Calculated properties

1. N_O in low-density a-InGaZnO<sub>4</sub> (5.24 g/cm³), O site, original bond lengths 1.91 Å (Ga), 1.95 Å (Zn), 2.17 Å (In): HISS (remark: a learned potential made the glass; not checked against measurements, and a related check on crystals missed; one site in one model) reaction energy for filling the oxygen vacancy with ½N<sub>2</sub> (charge state 0 → -1, Fermi level at the CBM, negative if favorable) -1.00 eV, reaction energy for filling the oxygen vacancy with ½N<sub>2</sub> (charge state +2 → -1, Fermi level at the CBM, negative if favorable) -2.56 eV